Calculated properties

crystal & symmetry & system & functional & remark & result \\
\hline
alpha-Al$_{2}$O$_{3}$ & R$\bar{3}$c & Y$_\text{Al}$-Y$_\text{Al}$ complex, charge +2, spin 1, about C1 symmetry, nucleus: Y with 9 O at 2.04 to 2.91 Å, part of the defect, 6.14 Å from the atom with the most spin & DD-PBE0 on HSE06 geometries & - & net spin on the atom (in its Voronoi cell) -0.005 electrons \\
polar orthorhombic (Pca21) HfO$_{2}$ with Na on 6.25% of the cation sites and compensating vacancies on 4.69% of the O sites & - & 0 GPa, Hf$_{30}$Na$_{2}$O$_{61}$ quasirandom supercell, single configuration, single domain, 1-axis on the long axis, 3-axis on the polarization vector as defined from cubic fluorite & HSE06 hybrid DFT & not checked against measurements; the polar phase is strongly distorted & elastic constant C11 280 GPa; elastic constant C22 388 GPa; elastic constant C33 399 GPa; elastic constant C23 132 GPa; elastic constant C13 92 GPa; elastic constant C12 127 GPa \\
the reaction CHCHCHCHC* → CHCCHCHC* + H* on Al/Cu-terminated η2-CuAl(001) (axes b < c < a) & - & - & harmonic transition-state theory on RPBE//rev-vdW-DF2 & - & log10 of the forward rate constant in s⁻¹ (200 °C) -1.8; log10 of the forward rate constant in s⁻¹ (300 °C) 0.8; log10 of the forward rate constant in s⁻¹ (400 °C) 2.6; log10 of the backward rate constant in s⁻¹ (300 °C, per site at unit coverages) 4.2 \\
RuTi & Pm$\bar{3}$m & Au$_\text{Ti}$ defect & r2SCAN meta-GGA & not checked against measurements; may not be converged with the cell's size & solution energy (against bulk Au and bulk Ti) 2.46 eV \\